| crystal | system | method | remark | result |
|---|---|---|---|---|
| clean Mo(110) | reaction [C4H7O]* + Ru(EtCp)2 → EtCp* + [C4H7O]Ru(EtCp)* (Ru(EtCp)2 = bis(ethylcyclopentadienyl)ruthenium) at a full inhibitor layer of butanal (bound by butanal → C4H7O* + ½ H2; 5.9 per nm²), less one molecule per cell,, lateral cell area 1.54 nm², under 10 Pa of gas | transition-state theory on optB88-vdW//r²SCAN+rVV10 | not checked against measurements; from a constrained structure, not a true saddle; with estimated vibrations | log k (base 10, k in s⁻¹) for the surface reaction from the adsorbed state at 250 °C -44.9 |
| gaseous TaCl5(SMe2) | name: pentachloro(dimethyl sulfide)tantalum | ωB97X-D3(BJ) | - | θ_max(Cl–Ta–S) 179 deg |